Calculated properties

| formula | space group | theory | absorption cross section per unit volume of a small sphere in water from 400 to 700 nm [μm²/μm³] | absorption cross section per unit volume of a small sphere in water from 700 to 1350 nm [μm²/μm³] |
|---|---|---|---|---|
| Ta2Te3 | C2/m | r²SCAN+rVV10 | 11 | 4.2 |
| TiTa4Mo | C2/m | r²SCAN | 14 | 4.7 |
| La8MgAl2 | Immm | r²SCAN | 16 | 3.7 |
| AgPdTe | F-43m | r²SCAN | 14 | 17 |
| NbW5Mo6 | Immm | r²SCAN | 9.9 | 4.2 |
| Y3Zn3Ga8 | Immm | r²SCAN | 10 | 3.8 |
| La4Ir2Au5 | P2/m | r²SCAN | 16 | 6.2 |
| TiNbSn2Sb2 | P4mm | r²SCAN | 6.9 | 3.2 |
| Y2Au6Ga | P-3m1 | r²SCAN | 27 | 3.6 |
| FeCo2SnN | P4/mmm | r²SCAN | 11 | 3.9 |
| Ca3Pd7In2 | R-3m | r²SCAN | 22 | 5.3 |
| CeCoCd | Cmcm | r²SCAN | 11 | 3.3 |
| Ca3YMg4 | P4/mmm | r²SCAN | 29 | 8.1 |
| V6PtIn | Pm-3 | r²SCAN | 11 | 3.2 |
| HfNb6Sn6 | P6/mmm | r²SCAN | 13 | 4.5 |
| CrNi5 | P-62m | r²SCAN | 14 | 3.0 |
| Sr3Ag2Al9 | Immm | r²SCAN | 12 | 3.8 |
| AuAlTe | C2/m | r²SCAN+rVV10 | 8.2 | 1.8 |
| CeIrGeH | P-6m2 | r²SCAN | 18 | 3.8 |
| ZrPdAl5 | P4/mmm | r²SCAN | 14 | 6.3 |
| HfTaFe2 | P4/mmm | r²SCAN | 10 | 4.8 |
| Co3ZnAl2 | P4/mmm | r²SCAN | 19 | 6.2 |
| YPt2ZnAl | I-4m2 | r²SCAN | 26 | 3.9 |
| Cu2Au6Al | P42/mnm | r²SCAN | 27 | 1.7 |
| YIrAl2 | Cmcm | r²SCAN | 18 | 6.2 |
| Ta5Ga2Sn | I4/mcm | r²SCAN | 13 | 5.0 |
| ZrTi | Amm2 | r²SCAN | 13 | 3.7 |
| Ti4SnC2P | P-6m2 | r²SCAN | 13 | 4.4 |
| Y3Ru2Ge4 | C2/m | r²SCAN | 15 | 6.4 |
| Ti3FeCu2Al3 | P-62m | r²SCAN | 14 | 3.4 |
| La2Pd12P7 | P-3 | r²SCAN | 20 | 5.8 |
| Ti4C2BiAs | P-6m2 | r²SCAN | 15 | 5.6 |